* In-Ga-Zn oxide (amorphous, 5:1:6 metal atomic ratio), O atom (neighbours Zn at 1.97 Å (which has 5 O), Zn at 1.99 Å (5 O), Zn at 2.01 Å (5 O), In at 2.17 Å (5 O); 2.9 Å from the defect) at an O vacancy holding one H (charge 0; as H on metal; the missing O was bonded to 1 In, 1 Ga and 2 Zn; nearest metals Ga at 1.6 Å, In at 2.0 Å, Zn at 2.6 Å, Zn at 2.7 Å and Zn at 2.7 Å): r²SCAN (remark: not checked against measurements; a learned potential made the glass; it may ionize in a larger cell; this form is never the stable one in HSE06) isotropic ¹⁷O hyperfine coupling -43.7 MHz, principal ¹⁷O hyperfine value (smallest in size) -32.9 MHz, principal ¹⁷O hyperfine value (middle in size) -33.0 MHz, principal ¹⁷O hyperfine value (largest in size) -65.3 MHz